Relaxed structures from a DFT study of Al on Si's site next to Al on Si's site in SiO2 (P3221)

They can include metastable forms and reference structures, such as a clean host or a free molecule. Learned potentials proposed many of the starting structures, and made any amorphous part.

A periodic cell (Al2O96Si46, charge +1, net moment 1 μB), relaxed in HSE06:
144
Lattice="-12.4556 4.3147 0 -2.4911 -12.9442 0 7.4733 4.3147 10.9336" pbc="T T T"
Si -8.692 2.199 0.034
Si -1.261 -2 0.056
Al -13.722 -6.101 0.163
O -4.838 -10.535 0.424
O -7.191 -6.189 0.584
O -2.245 -6.151 0.637
O -12.078 -6.133 0.691
O -4.773 -1.762 0.709
O -9.681 -1.69 0.687
O -12.281 2.578 0.743
O -7.282 2.44 0.758
O -9.62 -6.932 1.123
O -4.709 -6.813 1.131
O -7.239 -2.546 1.088
O -12.166 -2.383 1.097
O -9.8 1.736 1.104
O -4.776 1.747 1.099
O -2.309 -2.486 1.181
Al -4.027 -11.127 1.753
O -2.249 -10.682 1.762
Si -11.017 -6.663 1.843
Si -6.177 -6.618 1.763
Si -1.145 -6.453 1.765
Si -3.768 -2.305 1.849
Si -8.65 -2.241 1.799
Si -6.178 2.008 1.848
Si -11.199 2.066 1.825
O -6.613 -8.015 2.444
O -4.282 -3.716 2.432
O -3.124 -9.709 2.471
O -11.595 -7.987 2.513
O -9.183 -3.612 2.463
O -1.46 -7.829 2.566
O 0.767 -3.573 2.578
O -6.624 0.653 2.584
O -1.853 0.503 2.694
O -10.982 -5.459 2.9
O -6.164 -5.471 2.9
O -1.134 -5.296 2.876
O 1.434 -1.074 2.91
O -6.025 3.189 2.938
O -8.502 -1.137 2.961
O -3.715 -1.277 3.094
Si -7.531 -8.671 3.603
Si -2.385 -8.59 3.596
Si -5.162 -4.411 3.59
Si -10.063 -4.317 3.607
Si -10.043 4.27 3.643
Si -0.16 -4.292 3.677
Si -7.555 -0.058 3.69
Si -2.796 -0.16 3.803
O -3.577 -7.753 4.261
O -8.404 -7.527 4.322
O -11.042 -3.266 4.32
O -6.023 -3.335 4.42
O -8.482 1.029 4.428
O 1.493 1.047 4.374
O -1.083 -3.246 4.472
O -3.726 0.98 4.466
O -4.163 -5.196 4.588
O -1.576 -9.404 4.68
O 0.786 -5.07 4.722
O -9.129 -5.031 4.705
O -9.095 3.565 4.718
O -4.073 3.564 4.685
O -6.617 -0.788 4.773
O -1.854 -0.783 4.95
Si -3.717 -6.522 5.362
Si -8.608 -6.374 5.429
Si 1.294 -6.418 5.436
Si -6.152 -2.141 5.501
Si -8.633 2.231 5.488
Si -3.695 2.22 5.497
Si 1.376 2.206 5.477
Si -1.236 -2.111 5.606
O -2.259 -6.307 6.001
O -9.727 -1.861 6.123
O -2.215 2.417 6.11
O -7.224 -6.013 6.174
O -4.722 -1.875 6.195
O 0.205 -1.766 6.237
O 2.794 2.501 6.16
O -7.224 2.571 6.185
O -4.774 -6.852 6.537
O -7.187 6.043 6.514
O 0.234 -6.878 6.56
O -7.232 -2.544 6.635
O 2.721 -2.495 6.588
O 0.285 1.82 6.584
O -4.727 1.934 6.691
O -2.255 -2.619 6.757
Si -1.216 -6.606 7.203
Si -6.17 -6.507 7.288
Si -8.674 -2.23 7.288
Si 1.309 -2.243 7.317
Si -1.155 2.049 7.273
Si 3.867 1.993 7.258
Si -6.183 2.148 7.339
Si -3.688 -2.218 7.378
O -1.677 -7.921 8.001
O 0.822 -3.628 7.98
O 3.34 0.644 7.957
O -1.579 0.704 8.045
O -6.675 0.776 8.01
O -4.217 5.102 7.996
O 3.314 -7.867 8.087
O -1.174 -5.339 8.197
O -4.25 -3.46 8.228
O 3.875 -5.309 8.316
O -1.075 3.251 8.344
O -6.012 -5.352 8.427
O -3.565 -0.964 8.378
O 4.042 3.128 8.378
O 1.457 -1.108 8.453
O -6.091 3.307 8.457
Si -0.223 -4.311 8.996
Si 2.33 -8.627 9.114
Si 2.386 0.032 9.111
Si -7.709 0.133 9.068
Si -2.583 0.063 9.13
Si -0.142 4.327 9.094
Si -5.133 4.411 9.129
Si -5.12 -4.303 9.26
O 1.212 -7.618 9.689
O -1.141 -3.185 9.697
O 3.777 -3.044 9.68
O 1.447 1.176 9.746
O -3.493 1.203 9.812
O -1.096 5.423 9.791
O -6.078 5.505 9.847
O 0.596 -5.088 10.14
O -6.051 -3.293 10.211
O 0.767 3.644 10.235
O -4.145 3.735 10.212
O -4.157 -5.027 10.31
O -1.731 -0.697 10.275
O 3.292 -0.574 10.304
O -6.883 -0.493 10.285
O 5.718 3.711 10.328
Si 1.149 -6.443 10.794
Si -1.173 -2.084 10.87
Si 3.767 -1.991 10.903
Si 1.29 2.28 10.911
Si -3.627 2.379 10.905

A periodic cell (Al2O96Si46), relaxed in HSE06:
144
Lattice="-12.4556 4.3147 0 -2.4911 -12.9442 0 7.4733 4.3147 10.9336" pbc="T T T"
Si -6.168 -10.783 0.038
Si -8.615 -6.395 0.026
Si -6.172 -2.047 0.031
Si -11.08 -1.896 0.071
Si -8.717 2.128 0.211
O -11.944 -6.054 0.626
O -7.152 -6.067 0.618
O -2.238 -6.096 0.635
O -12.169 2.431 0.631
O -4.741 -10.554 0.732
O -4.735 -1.82 0.721
O -9.68 -1.615 0.809
O -7.26 2.385 0.832
O -2.21 -11.26 0.891
O -4.701 -6.843 1.088
O -2.232 -2.541 1.095
O -7.232 -2.51 1.158
O -12.173 -2.34 1.163
O -4.738 1.708 1.159
O -9.552 -6.836 1.257
O -9.754 1.566 1.321
Si -3.545 -10.996 1.735
Si -11.044 -6.559 1.829
Si -6.131 -6.551 1.772
Si -1.193 -6.52 1.787
Si -3.644 -2.252 1.825
Si -8.64 -2.215 1.887
Si -11.204 2.027 1.871
Si -6.133 1.979 1.9
O -1.584 -7.943 2.425
O -11.608 -7.912 2.508
O -6.662 -7.897 2.481
O -9.175 -3.597 2.514
O -4.108 -3.59 2.593
O -6.584 0.631 2.647
O -1.504 0.63 2.583
O 0.604 -3.52 2.667
O -3.379 -9.798 2.821
O -6.006 -5.384 2.879
O -3.486 -1.06 2.898
O 1.398 -1.029 2.862
O -10.994 -5.431 2.991
O -1.192 -5.402 2.96
O -5.975 3.172 2.964
O -8.488 -1.131 3.067
Si -2.52 -8.647 3.533
Si -7.566 -8.611 3.611
Si -2.541 0.007 3.65
Si -10.099 4.36 3.585
Si -10.07 -4.305 3.658
Si -5.083 -4.318 3.651
Si -0.285 -4.322 3.738
Si -7.567 -0.004 3.748
O -3.483 -7.536 4.2
O -8.578 -7.552 4.282
O 1.423 1.145 4.305
O -3.464 1.158 4.301
O -10.998 -3.206 4.379
O -6.029 -3.224 4.368
O -8.497 1.12 4.42
O -1.254 -3.317 4.556
O -1.602 -9.265 4.709
O -9.212 3.635 4.716
O -4.096 3.685 4.725
O -4.203 -5.065 4.779
O -9.112 -4.997 4.757
O 0.704 -5.039 4.788
O -1.778 -0.757 4.866
O -6.649 -0.699 4.872
Si -3.685 -6.467 5.388
Si -8.677 -6.403 5.408
Si -3.673 2.295 5.43
Si 1.327 2.304 5.422
Si 1.248 -6.379 5.492
Si -6.263 -2.116 5.508
Si -8.699 2.322 5.478
Si -1.321 -2.107 5.616
O -7.216 -6.211 6.043
O 2.747 2.523 6.146
O -2.311 -6.17 6.181
O -9.824 -1.727 6.239
O -2.298 2.505 6.239
O -7.301 2.696 6.188
O -4.89 -1.897 6.326
O 0.109 -1.864 6.3
O -4.76 -7.054 6.435
O -7.378 -2.6 6.546
O -4.829 1.827 6.452
O 0.237 1.889 6.536
O 0.184 -6.893 6.589
O 2.664 -2.462 6.569
O -7.235 6.091 6.551
O -2.401 -2.499 6.798
Si -6.171 -6.733 7.146
Si -6.22 2.087 7.221
Si -1.221 -6.576 7.3
Si -8.744 -2.24 7.32
Si 3.798 2.028 7.263
Si -1.156 2.115 7.303
Si 1.275 -2.258 7.35
Si -3.777 -1.985 7.433
O -6.794 0.698 7.783
O -4.223 4.878 7.866
O 3.238 -7.925 8.013
O 3.278 0.672 7.962
O -1.686 -7.886 8.097
O 0.883 -3.632 8.091
O -1.512 0.753 8.088
O -5.991 -5.571 8.222
O -1.071 -5.359 8.349
O -3.633 -0.684 8.316
O 3.926 -5.427 8.447
O 1.404 -1.082 8.444
O 3.936 3.149 8.412
O -1.052 3.274 8.415
O -6.006 3.097 8.466
O -4.285 -3.117 8.642
Si -7.626 0.098 9.037
Si 2.356 -8.68 9.124
Si -0.095 -4.353 9.15
Si 2.351 0.032 9.119
Si -5.099 4.278 9.077
O -5.638 -2.868 9.241
Si -2.531 0.14 9.17
Si -0.136 4.343 9.187
Al -5.161 -4.603 9.268
O 3.86 -3.083 9.671
O -6.054 5.393 9.745
O 1.416 1.152 9.805
O 1.389 -7.636 9.865
O -1.043 -3.276 9.879
O -3.385 1.254 9.926
O -1.11 5.401 9.912
O 0.802 -5.119 10.246
O -1.72 -0.78 10.201
O -6.622 -0.397 10.158
O 5.847 3.589 10.201
O -4.109 3.736 10.232
O 3.285 -0.613 10.265
O 0.8 3.644 10.297
O -4.31 -5.115 10.6
Si 3.796 -2.016 10.879
Al -6.012 -1.797 10.881
Si 6.305 2.208 10.895

A periodic cell (Al2O96Si46, charge -1, net moment 1 μB), relaxed in HSE06:
144
Lattice="-12.4556 4.3147 0 -2.4911 -12.9442 0 7.4733 4.3147 10.9336" pbc="T T T"
Si -8.612 -6.363 0.012
Si -3.684 -6.347 0.002
Si -11.156 -2.068 0.005
Si -1.228 -2.035 0.026
O -4.735 -10.444 0.548
O -7.151 -6.1 0.645
O -2.235 -6.135 0.672
O -11.98 -5.982 0.696
O -9.734 -1.791 0.713
O -4.768 -1.801 0.727
O -12.259 2.544 0.726
O -7.256 2.49 0.694
O -12.205 -2.527 1.135
O -7.252 -2.524 1.1
O -2.291 -2.51 1.146
O -9.76 1.802 1.096
O -4.749 1.806 1.078
O -2.077 -11.253 1.232
O -9.572 -6.849 1.21
O -4.7 -6.818 1.165
Al -3.761 -10.97 1.846
Si -11.041 -6.553 1.832
Si -6.15 -6.581 1.817
Si -1.183 -6.571 1.816
Si -8.662 -2.246 1.827
Si -11.168 2.091 1.821
Si -6.162 2.053 1.794
Si -3.725 -2.302 1.855
O -6.657 -7.953 2.487
O -11.594 -7.927 2.489
O -4.21 -3.707 2.488
O -1.815 0.502 2.507
O -6.627 0.69 2.521
O -1.636 -7.907 2.575
O -9.131 -3.602 2.556
O 0.824 -3.581 2.551
O -1.06 -5.372 2.894
O -8.513 -1.08 2.932
O 1.442 -1.055 2.916
O -6.045 3.213 2.912
O -3.444 -9.768 3.013
O -10.915 -5.478 3.038
O -6.085 -5.449 2.97
O -3.663 -1.245 3.068
Si -7.581 -8.643 3.614
Si -0.114 -4.307 3.641
Si -7.564 0.013 3.643
Si -10.065 4.365 3.601
Si -2.576 -8.63 3.676
Si -10.023 -4.322 3.692
Si -5.13 -4.343 3.652
Si -2.695 -0.09 3.674
O -8.5 -7.531 4.333
O -3.542 -7.52 4.346
O -8.491 1.129 4.344
O 1.463 1.168 4.299
O -10.988 -3.244 4.397
O -6.038 -3.212 4.354
O -1.042 -3.224 4.385
O -3.623 1.033 4.387
O 0.824 -5.037 4.731
O -4.15 3.591 4.717
O -9.162 3.653 4.734
O -1.619 -9.25 4.834
O -9.052 -4.982 4.801
O -4.203 -5.022 4.783
O -6.639 -0.692 4.759
O -1.752 -0.726 4.829
Si -8.661 2.299 5.443
Si -8.623 -6.387 5.463
Si -3.685 -6.385 5.47
Si 1.311 -6.376 5.479
Si -6.16 -2.054 5.476
Si -1.198 -2.069 5.502
Si -3.705 2.229 5.459
Si 1.313 2.279 5.459
O -7.25 2.614 6.15
O -7.2 -6.163 6.174
O -2.256 -6.103 6.153
O -9.73 -1.778 6.188
O -4.736 -1.807 6.188
O 0.228 -1.76 6.188
O -2.28 2.475 6.173
O 2.731 2.481 6.192
O 2.721 -2.495 6.549
O 0.224 1.772 6.542
O -4.722 -6.886 6.601
O 0.232 -6.817 6.593
O -2.238 -2.568 6.627
O -7.242 -2.497 6.586
O -4.782 1.846 6.597
O -7.22 6.089 6.558
Si -6.147 -6.62 7.304
Si -1.199 -6.553 7.282
Si -3.672 -2.29 7.306
Si -8.657 -2.228 7.312
Si 1.312 -2.237 7.284
Si -1.189 2.03 7.272
Si 3.822 2.033 7.285
Si -6.214 2.108 7.281
O -6.75 0.746 7.929
O -1.682 -7.909 8.003
O 3.317 -7.913 8.014
O -4.154 -3.671 7.967
O 0.813 -3.603 7.972
O -1.656 0.675 8.011
O 3.356 0.676 8.017
O -4.168 4.972 8.013
O -6.021 -5.47 8.412
O -1.092 -5.371 8.369
O 3.906 -5.376 8.409
O -3.529 -1.129 8.424
O 1.47 -1.096 8.415
O -6.084 3.238 8.428
O -1.035 3.202 8.375
O 3.961 3.199 8.383
Si 2.357 -8.613 9.105
Si -5.115 -4.323 9.099
Si -0.137 -4.29 9.083
Si -2.598 -0.016 9.129
Si 2.392 0.014 9.129
Si -7.64 0.077 9.113
Si -5.123 4.318 9.137
Si -0.125 4.315 9.101
O 1.345 -7.54 9.746
O -6.048 -3.217 9.739
O 3.831 -3.109 9.739
O -1.059 -3.176 9.794
O -3.533 1.105 9.811
O 1.437 1.133 9.787
O -6.045 5.435 9.843
O -1.086 5.392 9.812
O -4.157 -5.017 10.208
O 0.769 -5.007 10.19
O -4.192 3.61 10.247
O 0.808 3.63 10.226
O 5.755 3.638 10.249
O -1.666 -0.685 10.265
O 3.29 -0.633 10.3
O -6.705 -0.49 10.253
Si 1.301 -6.371 10.874
Al -6.005 -1.921 10.855
Si 1.294 2.266 10.928
Si -1.207 6.566 10.918

A periodic cell (Al2O96Si46), relaxed in DD-r2SCAN (41.7% exact exchange):
144
Lattice="-12.2604 4.2471 0 -2.4521 -12.7414 0 7.3562 4.2471 10.7833" pbc="T T T"
Si -6.051 -10.596 0.03
Si -8.449 -6.269 0.015
Si -6.052 -2 0.018
Si -10.89 -1.848 0.053
Si -8.551 2.107 0.179
O -11.691 -5.97 0.57
O -6.976 -5.989 0.569
O -2.149 -5.998 0.58
O -11.924 2.399 0.568
O -4.611 -10.392 0.668
O -4.603 -1.796 0.658
O -9.475 -1.596 0.743
O -7.084 2.345 0.75
O -2.115 -11.1 0.896
O -4.567 -6.746 1.108
O -2.139 -2.511 1.098
O -7.063 -2.468 1.17
O -11.933 -2.32 1.166
O -4.602 1.662 1.175
O -9.342 -6.732 1.257
O -9.548 1.532 1.302
Si -3.463 -10.851 1.699
Si -6.009 -6.485 1.747
Si -1.153 -6.443 1.749
Si -10.839 -6.486 1.789
Si -8.488 -2.205 1.846
Si -3.562 -2.249 1.785
Si -11.002 1.971 1.82
Si -6.017 1.915 1.854
O -1.58 -7.855 2.357
O -11.418 -7.835 2.429
O -6.568 -7.828 2.409
O -9.043 -3.583 2.43
O -4.056 -3.589 2.501
O -6.517 0.569 2.545
O -1.494 0.574 2.503
O 0.587 -3.513 2.564
O -3.338 -9.687 2.808
O 1.375 -1.056 2.842
O -1.183 -5.36 2.935
O -5.932 -5.35 2.873
O -3.447 -1.094 2.885
O -5.905 3.072 2.945
O -10.836 -5.387 2.963
O -8.397 -1.153 3.044
Si -2.506 -8.513 3.483
Si -9.95 4.293 3.522
Si -7.477 -8.487 3.55
Si -5.021 -4.255 3.59
Si -9.93 -4.242 3.592
Si -2.52 0.001 3.59
Si -0.294 -4.254 3.667
Si -7.49 -0.002 3.672
O -3.465 -7.394 4.117
O -8.475 -7.407 4.175
O -3.432 1.169 4.194
O 1.388 1.174 4.181
O -10.846 -3.123 4.268
O -5.947 -3.129 4.252
O -8.396 1.152 4.291
O -1.254 -3.224 4.433
O -1.599 -9.08 4.677
O -4.153 -4.95 4.744
O -8.983 -4.887 4.711
O 0.683 -4.919 4.744
O -9.087 3.63 4.693
O -4.066 3.653 4.69
O -1.766 -0.705 4.828
O -6.586 -0.644 4.82
Si -8.526 -6.291 5.32
Si -3.611 -6.344 5.315
Si -3.601 2.27 5.347
Si 1.325 2.284 5.332
Si 1.255 -6.256 5.4
Si -6.145 -2.05 5.411
Si -8.548 2.307 5.391
Si -1.293 -2.061 5.529
O -7.052 -6.136 5.902
O -2.211 -6.069 6.04
O 2.756 2.477 6.013
O -9.601 -1.7 6.092
O -2.203 2.473 6.092
O -7.132 2.635 6.056
O 0.147 -1.85 6.169
O -4.753 -1.822 6.163
O -4.629 -6.914 6.413
O -4.694 1.774 6.407
O 0.246 -6.777 6.528
O -7.193 -2.564 6.487
O 2.673 -2.435 6.503
O 0.289 1.835 6.467
O -7.07 5.989 6.488
O -2.331 -2.478 6.719
Si -6.077 -6.668 7.048
Si -6.104 2.017 7.119
Si -1.179 -6.503 7.187
Si 1.27 -2.258 7.239
Si -8.581 -2.233 7.204
Si -1.12 2.041 7.184
Si 3.755 1.967 7.154
Si -3.717 -1.991 7.322
O -6.705 0.639 7.643
O -4.178 4.721 7.695
O 3.168 -7.849 7.842
O 3.21 0.615 7.81
O -1.679 -7.827 7.911
O 0.855 -3.635 7.933
O -1.53 0.672 7.9
O -6.01 -5.567 8.182
O -1.077 -5.335 8.278
O -3.604 -0.76 8.282
O -1.047 3.15 8.332
O 3.85 3.057 8.322
O 3.847 -5.39 8.359
O -4.313 -3.148 8.428
O 1.362 -1.114 8.352
O -5.942 3 8.378
Si -7.525 0.081 8.909
Si -5.044 4.197 8.936
Si 2.297 -8.546 8.981
Si -0.118 -4.291 9.021
Si 2.294 0.018 8.984
Si -2.507 0.128 9.04
Si -0.146 4.258 9.038
O -5.588 -2.834 9.09
Al -5.17 -4.566 9.171
O 3.782 -3.022 9.512
O 1.374 1.155 9.632
O -5.974 5.344 9.555
O 1.349 -7.469 9.672
O -1.046 -3.173 9.686
O -3.348 1.28 9.722
O -1.102 5.344 9.716
O -6.524 -0.373 10.033
O -1.671 -0.699 10.111
O 3.221 -0.584 10.142
O 5.737 3.57 10.081
O -4.07 3.717 10.115
O 0.764 -4.995 10.153
O 0.786 3.619 10.171
O -4.246 -5.009 10.463
Si 3.758 -1.975 10.724
Al -5.88 -1.764 10.715
Si 6.228 2.191 10.725

A periodic cell (Al2O96Si46, charge -1, net moment 1 μB), relaxed in DD-r2SCAN (41.7% exact exchange):
144
Lattice="-12.2604 4.2471 0 -2.4521 -12.7414 0 7.3562 4.2471 10.7833" pbc="T T T"
Si -8.467 -6.246 0.016
Si -10.974 -2.022 0.003
Si -1.196 -1.987 0.022
O -4.611 -10.279 0.513
O -7.003 -6.003 0.614
O -2.166 -6.031 0.628
O -7.095 2.457 0.642
O -11.755 -5.889 0.658
O -9.541 -1.769 0.667
O -4.647 -1.771 0.678
O -12.02 2.505 0.676
O -11.98 -2.495 1.148
O -7.093 -2.489 1.122
O -9.559 1.769 1.119
O -4.625 1.782 1.104
O -2.004 -11.094 1.236
O -9.387 -6.749 1.223
O -4.59 -6.718 1.177
O -2.21 -2.482 1.16
Al -3.695 -10.815 1.834
Si -10.86 -6.475 1.807
Si -6.043 -6.501 1.797
Si -1.164 -6.502 1.786
Si -3.652 -2.286 1.826
Si -8.516 -2.238 1.802
Si -10.981 2.031 1.795
Si -6.054 2.002 1.768
O -6.574 -7.867 2.427
O -11.437 -7.845 2.418
O -4.163 -3.681 2.424
O -1.788 0.444 2.44
O -6.55 0.639 2.444
O -1.653 -7.843 2.485
O -9.011 -3.594 2.483
O 0.781 -3.575 2.469
O -1.073 -5.346 2.898
O -8.407 -1.106 2.929
O 1.395 -1.085 2.917
O -5.98 3.125 2.909
O -3.451 -9.652 3.036
O -10.774 -5.433 3.029
O -6.006 -5.401 2.964
O -3.624 -1.255 3.047
Si -7.494 -8.506 3.57
Si -2.578 -8.496 3.626
Si -9.898 -4.257 3.639
Si -5.073 -4.271 3.603
Si -0.146 -4.246 3.586
Si -2.673 -0.089 3.618
Si -7.473 0.012 3.589
Si -9.934 4.294 3.552
O -8.4 -7.374 4.243
O -8.388 1.148 4.243
O 1.415 1.187 4.202
O -3.506 -7.349 4.252
O -10.847 -3.152 4.291
O -5.973 -3.123 4.256
O -1.061 -3.134 4.274
O -3.585 1.061 4.275
O 0.783 -4.912 4.707
O -6.554 -0.638 4.727
O -9.038 3.637 4.708
O -4.118 3.575 4.699
O -1.62 -9.067 4.793
O -8.942 -4.866 4.772
O -4.154 -4.892 4.757
O -1.753 -0.677 4.8
Si -8.478 -6.263 5.392
Si -3.611 -6.251 5.399
Si 1.3 -6.253 5.401
Si -6.053 -2 5.398
Si -1.172 -2.019 5.419
Si -3.636 2.211 5.382
Si -8.515 2.283 5.367
Si 1.303 2.267 5.38
O -7.041 -6.062 6.05
O -2.172 -5.995 6.041
O -7.089 2.565 6.028
O -4.619 -1.78 6.068
O -9.533 -1.749 6.061
O 0.267 -1.74 6.058
O -2.204 2.434 6.055
O 2.735 2.45 6.063
O -4.601 -6.772 6.547
O 0.275 -6.715 6.539
O -7.086 -2.46 6.53
O 2.722 -2.458 6.496
O 0.266 1.745 6.488
O -4.663 1.792 6.537
O -7.06 5.997 6.516
O -2.16 -2.537 6.565
Si -6.039 -6.538 7.202
Si -1.165 -6.475 7.186
Si -3.603 -2.285 7.204
Si -8.513 -2.217 7.21
Si 1.299 -2.226 7.181
Si -6.104 2.041 7.178
Si -1.159 1.973 7.173
Si 3.769 1.982 7.186
O -4.111 -3.663 7.818
O 0.775 -3.589 7.826
O -6.671 0.688 7.786
O -1.678 -7.833 7.852
O 3.235 -7.832 7.862
O -1.65 0.617 7.867
O 3.272 0.624 7.865
O -4.125 4.851 7.86
O -5.958 -5.425 8.336
O -1.093 -5.338 8.305
O 3.814 -5.333 8.33
O -3.496 -1.16 8.345
O 1.409 -1.116 8.33
O -6.008 3.14 8.341
O -1.048 3.109 8.3
O 3.859 3.111 8.31
Si 2.29 -8.48 8.981
Si -5.066 -4.255 8.97
Si -0.156 -4.226 8.965
Si -2.581 -0.025 9.005
Si 2.321 0.011 8.999
Si -7.552 0.072 8.988
Si -5.065 4.244 9.005
Si -0.152 4.245 8.975
O 1.305 -7.382 9.587
O -5.982 -3.126 9.558
O -1.065 -3.093 9.631
O 3.743 -3.029 9.574
O -3.505 1.114 9.641
O 1.387 1.152 9.617
O -1.095 5.35 9.638
O -5.973 5.381 9.669
O -4.123 -4.895 10.106
O 0.749 -4.882 10.094
O -6.623 -0.442 10.144
O -4.143 3.587 10.135
O 0.771 3.613 10.123
O 5.644 3.614 10.136
O -1.656 -0.639 10.159
O 3.213 -0.59 10.183
Si 1.301 -6.246 10.73
Al -5.896 -1.865 10.69
Si 3.735 -1.982 10.782
Si 1.285 2.251 10.777
Si -1.177 6.487 10.766

A periodic cell (Al2O96Si46), relaxed in r2SCAN:
144
Lattice="-12.2978 4.2601 0 -2.4596 -12.7802 0 7.3787 4.2601 10.8319" pbc="T T T"
Si -6.064 -10.608 0.028
Si -8.47 -6.271 0.018
Si -6.064 -1.999 0.016
Si -10.926 -1.851 0.05
Si -8.561 2.133 0.164
O -4.599 -10.396 0.645
O -11.699 -5.972 0.566
O -6.972 -6.004 0.554
O -2.132 -6.004 0.568
O -4.591 -1.795 0.636
O -11.935 2.426 0.551
O -9.482 -1.602 0.716
O -7.07 2.372 0.715
O -2.097 -11.145 0.924
O -4.556 -6.776 1.142
O -2.117 -2.526 1.127
O -7.06 -2.486 1.196
O -11.948 -2.355 1.19
O -4.585 1.656 1.2
O -9.346 -6.759 1.283
O -9.546 1.538 1.311
Si -3.473 -10.889 1.708
Si -10.863 -6.514 1.805
Si -6.024 -6.518 1.76
Si -1.151 -6.478 1.76
Si -3.569 -2.271 1.793
Si -8.512 -2.225 1.849
Si -11.021 1.97 1.821
Si -6.029 1.913 1.854
O -11.447 -7.89 2.424
O -6.59 -7.885 2.404
O -1.599 -7.906 2.357
O -9.075 -3.622 2.42
O -4.071 -3.639 2.485
O 0.6 -3.561 2.535
O -6.552 0.543 2.517
O -1.518 0.548 2.484
O -3.378 -9.736 2.854
O -5.98 -5.386 2.914
O -3.489 -1.124 2.926
O 1.365 -1.08 2.883
O -10.886 -5.424 3.009
O -1.196 -5.4 2.97
O -5.948 3.061 2.98
O -8.457 -1.171 3.07
Si -2.535 -8.539 3.512
Si -9.986 4.306 3.543
Si -7.515 -8.518 3.57
Si -9.968 -4.255 3.614
Si -5.05 -4.269 3.606
Si -2.547 -0.002 3.603
Si -0.291 -4.268 3.675
Si -7.535 0.003 3.673
O -3.51 -7.405 4.135
O -8.525 -7.417 4.179
O -5.983 -3.112 4.241
O -3.472 1.183 4.192
O 1.375 1.199 4.175
O -10.899 -3.115 4.271
O -8.45 1.181 4.272
O -1.269 -3.212 4.414
O -1.614 -9.081 4.728
O -4.089 3.684 4.737
O -9.005 -4.874 4.757
O -4.175 -4.936 4.794
O 0.695 -4.898 4.786
O -9.12 3.675 4.751
O -1.77 -0.675 4.866
O -6.621 -0.61 4.851
Si -8.543 -6.302 5.348
Si -3.621 -6.348 5.353
Si 1.273 -6.258 5.427
Si -6.154 -2.032 5.424
Si -8.567 2.321 5.415
Si -3.607 2.281 5.375
Si 1.337 2.299 5.358
Si -1.285 -2.057 5.541
O -7.043 -6.153 5.908
O -2.188 -6.071 6.045
O 2.793 2.497 6.019
O -4.728 -1.787 6.141
O -9.592 -1.691 6.097
O -2.176 2.491 6.087
O -7.122 2.641 6.06
O 0.179 -1.845 6.164
O -4.614 -6.922 6.495
O -7.173 -2.575 6.536
O -4.675 1.76 6.472
O 0.322 1.819 6.521
O -7.063 6.002 6.545
O 0.28 -6.792 6.585
O 2.711 -2.463 6.553
O -2.311 -2.499 6.755
Si -6.099 -6.699 7.095
Si -1.174 -6.53 7.221
Si -8.59 -2.249 7.235
Si -6.115 2.008 7.157
Si -1.116 2.031 7.212
Si 3.773 1.968 7.19
Si 1.281 -2.278 7.268
Si -3.721 -2.005 7.339
O -6.729 0.613 7.667
O -4.195 4.696 7.713
O 3.183 -7.902 7.848
O 3.219 0.593 7.828
O -1.682 -7.887 7.912
O 0.845 -3.675 7.944
O -1.546 0.64 7.906
O -6.099 -5.612 8.265
O -1.112 -5.371 8.348
O 3.846 -5.43 8.426
O -4.341 -3.206 8.407
O 1.348 -1.136 8.406
O -3.635 -0.795 8.351
O -5.988 2.993 8.44
O -1.07 3.135 8.389
O 3.838 3.057 8.382
Si 2.295 -8.564 9.019
Si 2.292 0.015 9.024
Si -7.555 0.076 8.959
Si -5.075 4.209 8.98
Si -0.139 -4.299 9.064
O -5.658 -2.838 9.127
Si -2.526 0.129 9.08
Si -0.153 4.268 9.071
Al -5.226 -4.585 9.225
O 3.771 -3.024 9.547
O -6.015 5.38 9.579
O 1.337 -7.458 9.685
O -1.078 -3.152 9.702
O 1.355 1.17 9.655
O -3.391 1.305 9.727
O -1.118 5.38 9.728
O -6.542 -0.351 10.105
O 5.748 3.613 10.149
O 0.753 -4.97 10.23
O -1.671 -0.655 10.191
O 3.228 -0.565 10.208
O 0.789 3.655 10.232
O -4.098 3.754 10.189
O -4.25 -4.991 10.514
Si 3.774 -1.975 10.778
Al -5.887 -1.762 10.773
Si 6.253 2.212 10.774
